ωB97M-V/C-PCM//B3LYP-D4 with no outer waters run on the aqueous equilibrium [CeF2(H2O)7]²⁺ + F⁻ ⇌ [CeF3(H2O)5]⁺ + 2 H2O (remark: the same calculation in ωB97M-V/SMD missed its lab check) finished: binding constant expressed as log10 K at 25 °C = 29.4
HSE06-D3(BJ)//r2SCAN+rVV10 run on clean AlN(000-1)-2×2 with Al adatoms, reaction AlCl3(g) → AlCl2* + Cl* (dissociative adsorption; AlCl2 goes to the N rest atom and Cl to the Al adatom) at an adatom and the nearest rest atom (bare Al and bare N), 1.00 nm² cell (remark: not checked against measurements) finished: reactant Ead (negative for exothermic adsorption) = -5.75 eV, E_rxn of the product vs. separated reactants = -6.56 eV
PBEsol ΔSCF on r2SCAN geometries run on B1 MgO, pair made of Na incorporated on the Mg sublattice and Sc incorporated on the Mg sublattice (Na(Mg)–Sc(Mg)), charge 0, atom: O with 4 Mg at 2.03 to 2.14 Å, 1 Sc at 2.08 Å and 1 Na at 2.24 Å, 2.1 Å from the defect (remark: such values missed their lab check) finished: O 1s XPS chemical shift relative to the defect-free host = -0.05 eV
r2SCAN ΔSCF on r2SCAN+rVV10 geometries run on bare (101) surface of anatase TiO2, I atom (bonded to Hf, and to Ti of the surface; one of 3 alike) of intact adsorbed HfI4, adsorbate coverage of 0.86 per nm² (remark: not checked against measurements) finished: EB(I 3d5/2) − EB(I 3d5/2, I bonded to Hf in HfI4 gas) = -1.90 eV, initial-state contribution to the I 3d5/2 core-level shift relative to I bonded to Hf in gas-phase HfI4 = -0.53 eV, screening contribution to the I 3d5/2 binding energy shift with respect to I bound to Hf in gaseous HfI4 = -1.37 eV
TASK run on near-interface V_O plus H for Al2O3 on As-terminated In0.5Ga0.5As(001), 5.2 Å into the amorphous Al2O3 from interface 1, the upper (001) face of In0.5Ga0.5As terminated in arsenic, against Al2O3 (remark: one site in one model; shallow levels aren't counted) finished: equilibrium defect charge state across the full band gap of In0.5Ga0.5As = 1 e
r2SCAN run on amorphous indium gallium zinc oxide with an atomic ratio of In:Ga:Zn = 2:1:2, O atom (bonded to 3 In; to 3 In and 1 Ga without the defect; 3.75 Å from the defect) at interstitial H (charge +1; as a hydroxyl; nearest metals Zn at 2.5 Å, In at 2.6 Å, In at 2.7 Å, Zn at 2.9 Å and In at 3.1 Å) (remark: such values missed their lab check; a learned potential made the glass) finished: electric quadrupole coupling constant C_Q of the O-17 nucleus = 3.26 MHz, EFG asymmetry parameter η = 0.71
r2SCAN+rVV10 run on BF3 on Si0.5Ge0.5(100) with mixed Si–Ge dimers, OH on the Si end and H on the Ge end, on alternate sides of the row, molecularly adsorbed at 0.82 per nm² (remark: one random arrangement of the alloy) finished: Bader net charge on the adsorbed molecule or its fragments = -0.10 e, vacuum level shift ΔE_vac due to adsorption = 0.55 eV
HSE06 run on monoclinic HfO2 in P21/c, Ti on Hf's site next to interstitial Li, charge 0, spin 1/2, about C1 symmetry, nucleus: O with 2 Hf at 2.04 to 2.12 Å, 1 Li at 2.10 Å and 1 Ti at 2.12 Å, 2.12 Å from the atom with the most spin finished: smallest-magnitude principal value of the ¹⁷O hyperfine tensor = -2.82 MHz, principal component of A(¹⁷O) with the second-largest magnitude = 4.81 MHz, ¹⁷O principal hyperfine coupling constant (largest in magnitude) = 4.86 MHz, core correction A1c to the ¹⁷O Fermi-contact hyperfine coupling = 0.83 MHz